DFT results

Within r2SCAN+rVV10, P incorporated on the Pt sublattice in PtTe [R-3m, rhombohedral] (1 of 14 replaced) is found to have a length of lattice vector a of 3.969 Å, a lattice parameter c of 20.00 Å, an avg. dopant–NN distance (6 neighbors) of 2.679 Å and a relative change in mean atomic volume of -0.904 %. A neutral V interstitial in Ta2VO6 [P-31m] (27-atom cell) was studied in TM (remark: doubtful: the cell isn't fully relaxed), where its total magnetization of the cell equals 9.854 Bohr magnetons and its maximum local spin moment equals 2.257 Bohr magnetons. Within r2SCAN, a sheet of Ta2CSeTe [P3m1] (1 layer) is found to have a near-Fermi-level density of states (DOS, window half-width ≈ 0.2 eV) of 0.188 states/eV per atom. A (1 1 0)-oriented surface of MgNi2Al [Fm-3m, cubic] (10.3 Å thick film) was studied in LDA, where its work function φ equals 4.2 eV.